Computed values

crystal, space group, system, functional, result
Sn3Ge3Pb2, R3m, -, PET-MAD-S 1.6 (machine-learned potential), C44 16.73 GPa; ν (Hill average) 0.310; polycrystalline longitudinal elastic wave velocity v_l 3.337 km/s; S-wave velocity of the polycrystalline material 1.751 km/s; Θ_D (elastic) 183.1 K
NbPtNi2Al4, R3m, -, SevenNet-0 (machine-learned potential), C44 34.21 GPa; ν (Hill average) 0.408; polycrystalline longitudinal elastic wave velocity v_l 5.349 km/s; S-wave velocity of the polycrystalline material 2.108 km/s; Θ_D (elastic) 295.7 K
As2S2Se, R-3m, at the lattice parameters of Sc2S2Se, PET-OMat-S+D3(BJ) (machine-learned potential), C44 14.02 GPa; ν (Hill average) 0.249
Pd4Cu2InGa, I4/mmm, -, PET-OMat-S (machine-learned potential), C44 69.36 GPa; ν (Hill average) 0.336; polycrystalline longitudinal elastic wave velocity v_l 4.534 km/s; S-wave velocity of the polycrystalline material 2.253 km/s; Θ_D (elastic) 305.3 K